Boltzmann equation in the hybrid HSE06 predicts that OsAl$_{3}$ (P4$_{2}$/mnm) has an off-diagonal share of the lattice thermal conductivity at 300 K in an HSE06 BTE calculation of 1.68 %, a κ$_{L}$,max/κ$_{L}$,min at 300 K (HSE06, BTE) of 1.31, a lowest principal lattice thermal conductivity (LTC) at 300 K from an HSE06 phonon BTE calculation of 9.35 W/mK, an average fractional linewidth Γ/ω at T = 300 K from the HSE06 phonon BTE of 1.05 % and an average lattice thermal conductivity at 300 K (HSE06) of 11.29 W/mK. Boltzmann equation in the hybrid HSE06 gives FeCrTeO6 (P42nm) an off-diagonal share of the lattice thermal conductivity at 300 K in an HSE06 BTE calculation of 1.36 % and a mode-averaged phonon linewidth normalized by frequency at 300 K with the HSE06 hybrid functional of 0.9 %. Boltzmann equation in the hybrid HSE06 gives 1:2 ordered perovskite barium cobalt tantalate an off-diagonal share of the lattice thermal conductivity at 300 K in an HSE06 BTE calculation of 8.59 % and an average fractional linewidth Γ/ω at T = 300 K from the HSE06 phonon BTE of 1.78 %. Boltzmann equation in the hybrid HSE06 gives ordered BeGe$_{0.5}$Si$_{0.5}$N$_{2}$ (I-4) an off-diagonal share of the lattice thermal conductivity at 300 K in an HSE06 BTE calculation of 0.00 %, a κ$_{L}$,max/κ$_{L}$,min at 300 K (HSE06, BTE) of 1.22, a lowest principal lattice thermal conductivity (LTC) at 300 K from an HSE06 phonon BTE calculation of 92.21 W/mK, an average fractional linewidth Γ/ω at T = 300 K from the HSE06 phonon BTE of 0.20 % and an average lattice thermal conductivity at 300 K (HSE06) of 98.9 W/mK. Boltzmann equation in the hybrid HSE06 gives BaCu$_{2}$O$_{2}$ (I4$_{1}$/amd) an off-diagonal share of the lattice thermal conductivity at 300 K in an HSE06 BTE calculation of 12.91 %, a κ$_{L}$,max/κ$_{L}$,min at 300 K (HSE06, BTE) of 1.55, a lowest principal lattice thermal conductivity (LTC) at 300 K from an HSE06 phonon BTE calculation of 1.84 W/mK, a mode-averaged phonon linewidth normalized by frequency at 300 K with the HSE06 hybrid functional of 4.7 % and a HSE06-BTE ⟨κ$_{l}$⟩ at 300 K of 2.51 W/mK. Boltzmann equation in the hybrid HSE06 predicts that wurtsalt ZnZrN$_{2}$ has an off-diagonal share of the lattice thermal conductivity at 300 K in an HSE06 BTE calculation of 2.48 %, a κ$_{L}$,max/κ$_{L}$,min at 300 K (HSE06, BTE) of 1.07, a lowest principal lattice thermal conductivity (LTC) at 300 K from an HSE06 phonon BTE calculation of 8.87 W/mK, an average fractional linewidth Γ/ω at T = 300 K from the HSE06 phonon BTE of 2.99 % and an average lattice thermal conductivity at 300 K (HSE06) of 9.3 W/mK. Boltzmann equation in the hybrid HSE06 gives Lu$_{2}$GeO$_{5}$ (C2/c) an off-diagonal share of the lattice thermal conductivity at 300 K in an HSE06 BTE calculation of 12.84 %, a κ$_{L}$,max/κ$_{L}$,min at 300 K (HSE06, BTE) of 1.38, a HSE06 lattice thermal conductivity along the least conductive direction at 300 K of 2.67 W/mK, an average fractional linewidth Γ/ω at T = 300 K from the HSE06 phonon BTE of 2.22 % and a HSE06-BTE ⟨κ$_{l}$⟩ at 300 K of 3.15 W/mK. Boltzmann equation in the hybrid HSE06 predicts that Lu2ZrO5 (Cmcm) has an off-diagonal share of the lattice thermal conductivity at 300 K in an HSE06 BTE calculation of 2.00 %, a κ$_{L}$,max/κ$_{L}$,min at 300 K (HSE06, BTE) of 1.56, a HSE06 lattice thermal conductivity along the least conductive direction at 300 K of 9.09 W/mK, an average fractional linewidth Γ/ω at T = 300 K from the HSE06 phonon BTE of 1.70 % and a HSE06-BTE ⟨κ$_{l}$⟩ at 300 K of 12.05 W/mK. Boltzmann equation in the hybrid HSE06 gives Ca$_{3}$AlN$_{3}$ (P6$_{3}$/m) an off-diagonal share of the lattice thermal conductivity at 300 K in an HSE06 BTE calculation of 4.89 %, a κ$_{L}$,max/κ$_{L}$,min at 300 K (HSE06, BTE) of 1.39, a lowest principal lattice thermal conductivity (LTC) at 300 K from an HSE06 phonon BTE calculation of 6.74 W/mK, an average fractional linewidth Γ/ω at T = 300 K from the HSE06 phonon BTE of 1.53 % and an average lattice thermal conductivity at 300 K (HSE06) of 7.62 W/mK. Boltzmann equation in the hybrid HSE06 predicts that stannite-type CuZn$_{2}$GaSe$_{4}$ has an off-diagonal share of the lattice thermal conductivity at 300 K in an HSE06 BTE calculation of 2.00 %, a κ$_{L}$,max/κ$_{L}$,min at 300 K (HSE06, BTE) of 1.13, a lowest principal lattice thermal conductivity (LTC) at 300 K from an HSE06 phonon BTE calculation of 8.15 W/mK, an average fractional linewidth Γ/ω at T = 300 K from the HSE06 phonon BTE of 1.40 %, a HSE06-BTE ⟨κ$_{l}$⟩ at 300 K of 8.50 W/mK and an isotropically averaged κ$_{ph}$ for 20 nm grains at 300 K at the HSE06 level of 2.03 W/mK. Boltzmann equation in the hybrid HSE06 predicts that HfV$_{2}$O$_{6}$ (C2/m) has an off-diagonal share of the lattice thermal conductivity at 300 K in an HSE06 BTE calculation of 3.98 % and a mode-averaged phonon linewidth normalized by frequency at 300 K with the HSE06 hybrid functional of 2.0 %. Boltzmann equation in the hybrid HSE06 predicts that ordered In$_{0.25}$Al$_{0.75}$P (P-43m) has an off-diagonal share of the lattice thermal conductivity at 300 K in an HSE06 BTE calculation of 0.65 %, a κ$_{L}$,max/κ$_{L}$,min at 300 K (HSE06, BTE) of 1.00, a lowest principal lattice thermal conductivity (LTC) at 300 K from an HSE06 phonon BTE calculation of 36.30 W/mK, an average fractional linewidth Γ/ω at T = 300 K from the HSE06 phonon BTE of 0.40 %, a HSE06-BTE ⟨κ$_{l}$⟩ at 300 K of 36.30 W/mK and an isotropically averaged κ$_{ph}$ for 20 nm grains at 300 K at the HSE06 level of 6.43 W/mK.